Calculated properties

| Compound | Symmetry | System | Theory | Remark | Result |
|---|---|---|---|---|---|
| ordered GaSb0.75As0.25 | P-43m, No. 215 | As-on-Ga antisite | r²SCAN+rVV10 with HSE06 band edges | further charges may be stable | (+/0) defect level above the top of the valence band 0.29 eV; (+/0) defect level below the bottom of the conduction band 0.18 eV |
| C22H24N4O4Zn | P-1, No. 2 | Cl incorporated on the O sublattice, 2i site, fractional coordinates 0.16, 0.16, 0.03, in equilibrium with the competing phases the host would decompose into | r²SCAN+rVV10 with HSE06 band edges | further charges may be stable | E_form (EF at midgap) 2.34 eV |
| In2Cu2Pd2TiHf (101) | P-4m2, No. 115 | top layer half a plane of Cu, then 2 In | r²SCAN | - | E_vac − EF 4.0 eV |
| PmPr2Cs3S6 | C2/m, No. 12 | Mn incorporated on the Pm sublattice | HSE06 | 4f levels left out | (3+/+) defect level above the top of the valence band 0.45 eV; (3+/+) defect level below the bottom of the conduction band 2.55 eV; (+/0) defect level above the top of the valence band 0.66 eV; (+/0) defect level below the bottom of the conduction band 2.34 eV; (0/-) defect level above the top of the valence band 0.99 eV; (0/-) defect level below the bottom of the conduction band 2.01 eV |
| Pt2La5 (110) | C2/c, No. 15 | top layer La, then LaPt | r²SCAN | - | shift of the outer La atoms toward the vacuum, relative to the slab midplane -0.38 Å |
| ScSbTe3 | Pnma, No. 62 | Eu incorporated on the Sb sublattice | r²SCAN+rVV10 with HSE06 band edges | further charges may be stable | (0/-) defect level above the top of the valence band 0.20 eV; (0/-) defect level below the bottom of the conduction band 0.95 eV |
| Cs2In2Te6O16 (11-1) | P-1, No. 2 | top layer O, then O (out of CsO2), CsO (out of CsO2) and Te, from the bulk band edges | r²SCAN | - | electron affinity 2.6 eV |
| MoZrN2 (100) | Pnma, No. 62 | top layer Zr, then N, N and Mo | r²SCAN | - | E_vac − EF 3.6 eV |
| W5Ge3 (101) | I4/mcm, No. 140 | top layer W, then Ge | r²SCAN | - | surface energy γ 1.6 J/m2 |
| InBr3 | R-3, No. 148 | Sn incorporated on the In sublattice | r²SCAN+rVV10 with HSE06 band edges | - | (+/0) defect level above the top of the valence band 2.14 eV; (+/0) defect level below the bottom of the conduction band 1.67 eV; (0/-) defect level above the top of the valence band 2.46 eV; (0/-) defect level below the bottom of the conduction band 1.34 eV |
| SrBa2O3 (102) | Fddd, No. 70 | top layer half a plane of Ba2O2, then BaSrO2 | r²SCAN | - | shift of the outer Ba atoms toward the vacuum, relative to the slab midplane 0.09 Å; shift of the outer O atoms toward the vacuum, relative to the slab midplane -0.28 Å |
| Ti3ZrPb4O12 | I4mm, No. 107 | Pb vacancy, at the chemical potential limit most favorable to the defect | r²SCAN with HSE06 band edges | further charges may be stable | E_form (EF at midgap) 0.39 eV |